Calculated properties

At the r2SCAN level, the (100) Ba₄LaO₅ surface (No. 79) (film thickness 4.3 Å) shows a mean distance to the nearest neighbour of 2.378 Å, a distance between the film's outermost nuclei of 3.934 Å and a shortest distance between two atoms of 2.073 Å.
According to r2SCAN, the (110) RuIr₂NiAl₄ surface (No. 99) (film thickness 4.2 Å) has a mean distance to the nearest neighbour of 2.498 Å, a distance between the film's outermost nuclei of 2.205 Å and a shortest distance between two atoms of 2.428 Å.
According to r2SCAN, the (11-20) surface of CaNiSi2 (P63/mmc) (7.7 Å film) has a mean distance to the nearest neighbour of 2.466 Å, a distance between the film's outermost nuclei of 5.986 Å and a shortest distance between two atoms of 2.253 Å.
At the HSE06 level, the (0001) surface of La2Se3 (R-3c) (13.0 Å film) shows a mean distance to the nearest neighbour of 2.935 Å, a distance between the film's outermost nuclei of 10.16 Å and a shortest distance between two atoms of 2.867 Å.
According to HSE06, the (110) SrPdTe surface (No. 109) (film thickness 9.4 Å) has a mean distance to the nearest neighbour of 2.804 Å, a distance between the film's outermost nuclei of 8.347 Å and a shortest distance between two atoms of 2.571 Å.
According to r2SCAN, the (010) Mg₃LaY₂Ir₃ surface (No. 38) (film thickness 6.3 Å) has a mean distance to the nearest neighbour of 2.738 Å, a distance between the film's outermost nuclei of 4.910 Å and a shortest distance between two atoms of 2.647 Å.
At the rVV10 level, a free-standing 2D crystal of FeCuO (No. 129) (2-layer-thick film) (remark: not the ground state) shows a mean distance to the nearest neighbour of 2.141 Å, a height between the outermost atoms of 14.82 Å and a mean spacing of the layers of 8.488 Å.
According to r2SCAN, the (101̄1) Co₇Pt₆ surface (No. 166) (film thickness 8.1 Å) has a mean distance to the nearest neighbour of 2.466 Å, a distance between the film's outermost nuclei of 7.316 Å and a shortest distance between two atoms of 2.306 Å.
According to r2SCAN, the (110) surface of Sc2HfIr3 (P4/mmm) (8.8 Å film) has a mean distance to the nearest neighbour of 2.717 Å, a distance between the film's outermost nuclei of 6.952 Å and a shortest distance between two atoms of 2.628 Å.
At the r2SCAN level, the (100) YSc₄AlN₆ surface (No. 12) (film thickness 14.2 Å) shows a mean distance to the nearest neighbour of 2.117 Å, a distance between the film's outermost nuclei of 12.65 Å and a shortest distance between two atoms of 1.909 Å.
According to HSE06, the (001) facet of lead polonide (PbPo) (No. 225) (film thickness 6.6 Å) has a mean distance to the nearest neighbour of 3.074 Å, a distance between the film's outermost nuclei of 3.528 Å and a shortest distance between two atoms of 3.074 Å.
According to PBEsol, the (001) surface of Ti2Co7 (Fmmm) (17.4 Å film) has a mean distance to the nearest neighbour of 2.336 Å, a distance between the film's outermost nuclei of 15.57 Å and a shortest distance between two atoms of 2.192 Å.
According to r2SCAN, the (101̄0) La₃RhAl₃Sn₂ surface (No. 189) (film thickness 6.4 Å) has a mean distance to the nearest neighbour of 2.816 Å, a distance between the film's outermost nuclei of 5.035 Å and a shortest distance between two atoms of 2.591 Å.
According to HSE06, the (100) GaAlBAs₃ surface (No. 44) (film thickness 11.3 Å) has a mean distance to the nearest neighbour of 2.264 Å, a distance between the film's outermost nuclei of 10.14 Å and a shortest distance between two atoms of 2.041 Å.
According to HSE06, the (010) surface of Ba3Sc2Bi4 (C2/m) (9.9 Å film) has a mean distance to the nearest neighbour of 3.032 Å, a distance between the film's outermost nuclei of 8.085 Å and a shortest distance between two atoms of 2.741 Å.
According to PBEsol, the (110) SmCu₂In surface (No. 225) (film thickness 4.7 Å) (remark: not the ground state) has a mean distance to the nearest neighbour of 2.659 Å, a distance between the film's outermost nuclei of 3.295 Å and a shortest distance between two atoms of 2.556 Å.
According to r2SCAN, the (101̄0) MgFe₂ surface (No. 194) (film thickness 12.4 Å) has a mean distance to the nearest neighbour of 2.580 Å, a distance between the film's outermost nuclei of 11.36 Å and a shortest distance between two atoms of 2.379 Å.
According to r2SCAN, the (110) surface of Cs2CrF6 (Fm-3m) (6.3 Å film) (remark: doubtful: the cells may differ in a second way, such as a distortion that only some of them made, so their differences needn't come from the stated change) has a mean distance to the nearest neighbour of 2.088 Å and a shortest distance between two atoms of 1.788 Å.
At the r2SCAN level, the (100) Zr₂AuC surface (No. 63) (film thickness 4.9 Å) shows a mean distance to the nearest neighbour of 2.369 Å, a distance between the film's outermost nuclei of 3.368 Å and a shortest distance between two atoms of 2.151 Å.
According to r2SCAN, the (101̄0) Ti₃Rh₄Au surface (No. 166) (film thickness 5.0 Å) has a mean distance to the nearest neighbour of 2.415 Å, a distance between the film's outermost nuclei of 4.189 Å and a shortest distance between two atoms of 2.261 Å.
At the r2SCAN level, the (100) Y₂Sb surface (No. 129) (film thickness 4.4 Å) shows a mean distance to the nearest neighbour of 3.096 Å, a distance between the film's outermost nuclei of 2.550 Å and a shortest distance between two atoms of 3.035 Å.
At the HSE06 level, the (010) Sr₂LuNbO₆ surface (No. 14) (film thickness 8.7 Å) shows a mean distance to the nearest neighbour of 2.060 Å, a distance between the film's outermost nuclei of 7.787 Å and a shortest distance between two atoms of 1.832 Å.
According to r2SCAN, the (110) RbAlS₂ surface (No. 40) (film thickness 10.5 Å) has a mean distance to the nearest neighbour of 2.454 Å, a distance between the film's outermost nuclei of 10.16 Å and a shortest distance between two atoms of 2.075 Å.
At the r2SCAN level, the (111) Y₆Al₂O surface (No. 225) (film thickness 21.8 Å) shows a mean distance to the nearest neighbour of 2.585 Å, a distance between the film's outermost nuclei of 19.50 Å and a shortest distance between two atoms of 2.359 Å.
At the PBEsol level, a (101) film of Zr2Ge (about 10 Å thick, with Si for the outermost Ge) shows a mean distance to the nearest neighbour of 2.749 Å, a height between the outermost atoms of 8.771 Å and a distance from a replaced site to the nearest atom of the rest of the film of 2.654 Å.
According to r2SCAN, the (110) Zr₃Pd₂In surface (No. 123) (film thickness 6.6 Å) has a mean distance to the nearest neighbour of 2.834 Å, a distance between the film's outermost nuclei of 4.944 Å and a shortest distance between two atoms of 2.661 Å.
According to r2SCAN+rVV10, a sheet of Ca2MnI6 (R-3) (1 layer) has a mean distance to the nearest neighbour of 2.976 Å, a height between the outermost atoms of 3.462 Å and a lattice constant a of 7.551 Å.
At the r2SCAN level, the (100) surface of Pt4Au (I4/m) (9.4 Å film) shows a mean distance to the nearest neighbour of 2.697 Å, a distance between the film's outermost nuclei of 8.335 Å and a shortest distance between two atoms of 2.656 Å.
According to r2SCAN, the (112̄0) ScAu₂Zn₂Ga surface (No. 164) (film thickness 4.5 Å) has a mean distance to the nearest neighbour of 2.744 Å, a distance between the film's outermost nuclei of 2.521 Å and a shortest distance between two atoms of 2.705 Å.
According to r2SCAN, the (110) BaPdCuGa₂ surface (No. 129) (film thickness 6.5 Å) has a mean distance to the nearest neighbour of 2.654 Å, a distance between the film's outermost nuclei of 4.667 Å and a shortest distance between two atoms of 2.447 Å.
According to r2SCAN, the (111) Y₆Al₂N surface (No. 225) (film thickness 11.0 Å) has a mean distance to the nearest neighbour of 2.573 Å, a distance between the film's outermost nuclei of 8.464 Å and a shortest distance between two atoms of 2.333 Å.
According to r2SCAN, the (100) IrBiS surface (No. 29) (film thickness 12.3 Å) has a mean distance to the nearest neighbour of 2.447 Å, a distance between the film's outermost nuclei of 11.06 Å and a shortest distance between two atoms of 2.262 Å.